[r²SCAN] ZrB2 (space group #191), Cl at a vacancy trap on the B sublattice (remark: not checked against measurements): log10 of the vacancy concentration per host atom required to trap 50% of the Cl at 100 °C = -87.1, log10 of the vacancy concentration per host atom required to trap 50% of the Cl at 400 °C = -48.6, log10 of the vacancy concentration per host atom required to trap 50% of the Cl at 800 °C = -30.8